Calculated properties

* Y4CS2 (space group Cmmm), (201) surface, ending in Y over Y2CS2: DFT-r2SCAN tensile surface stress averaged over directions 1.1 N/m
* Au5O2Rb7 (001) surface (space group Immm), top layer Au, then 2 Rb: DFT-r2SCAN tensile surface stress averaged over directions 0.2 N/m
* AsSc3Te3 (10-10) surface (space group P6_3/m), top layer Te, then Sc: r2SCAN+rVV10 tensile surface stress averaged over directions 0.4 N/m
* ZrIrSi (space group Pnma), (101) surface, ending in ZrSi over Zr: DFT-r2SCAN tensile surface stress averaged over directions 1.4 N/m
* MnSb3Zr5 (10-10) surface (space group P-62m), top layer Sb, then Sb and 2 Zr: DFT-r2SCAN tensile surface stress averaged over directions 2.3 N/m
* CN3Zr4 (110) surface (space group Pm-3m), top layer half a plane of Zr2N2, then Zr2CN: DFT-r2SCAN tensile surface stress averaged over directions 1.8 N/m
* simple cubic Bi (111) surface (space group Pm-3m), top layer Bi, then Bi: r2SCAN+rVV10 tensile surface stress averaged over directions 1.6 N/m
* A15 InNb3 (110) surface, top layer half a plane of In, then Nb: DFT-r2SCAN tensile surface stress averaged over directions 2.9 N/m
* SiTa3 (110) surface (space group P4_2/n), top layer Ta, then Ta and TaSi: DFT-r2SCAN tensile surface stress averaged over directions 0.7 N/m
* Sn3Y5 (10-11) surface (space group P6_3/mcm), top layer Y, then Sn: DFT-r2SCAN tensile surface stress averaged over directions 0.7 N/m
* Pt2Sn3 (10-10) surface (space group P6_3/mmc), top layer half a plane of Sn, then PtSn: DFT-r2SCAN tensile surface stress averaged over directions 0.8 N/m
* MnP-type WP (space group Pnma), (001) surface, ending in P over W: DFT-r2SCAN tensile surface stress averaged over directions 3.6 N/m
* CrB-type GeY (110) surface, top layer Y, then Ge: DFT-r2SCAN tensile surface stress averaged over directions 1.0 N/m
* Ge4Te3S (space group P2/c), (010) surface, ending in Te over Ge2S: r2SCAN+rVV10 tensile surface stress averaged over directions 0.4 N/m
* MgPt2Zr (110) surface (space group Fm-3m), top layer MgPt2Zr, then MgPt2Zr: DFT-r2SCAN tensile surface stress averaged over directions 1.9 N/m
* InSSc3 (100) surface (space group Pnma), top layer Sc, then In: DFT-r2SCAN tensile surface stress averaged over directions 0.9 N/m